Computed values

crystal  symmetry  functional  remark  mixing enthalpy (reference states: Ge and Si, both in space group R3̄) [meV atom⁻¹]
ordered Si₀.₁₂₅Ge₀.₈₇₅  R3  MACE-MPA-0 (machine-learned potential)  doubtful  20.23